Calculated properties

| compound | symmetry | theory | result |
|---|---|---|---|
| Mg3Fe3(PO4)4 | P1 | r2SCAN+U | average volume per atom 12 A^3/atom |
| ordered NbSe1.5S0.5 | P3m1 | r2SCAN+rVV10 | CIELAB lightness L* 65; colour parameter a* -1; color parameter b* -7; CIELAB chroma C* 7 |